First-principles data

When [Fe(HS)(H$_2$O)$_5$]²⁺(aq) (octahedral, sextet; ligand, in any protonation state: sulfide) is calculated with B3LYP-D4/C-PCM with no outer waters, the bond length from Fe to HS is 2.297 Å, the shortest Fe–OH2 bond length is 2.087 angstrom and the Fe–H2O bond length (max) is 2.182 angstrom.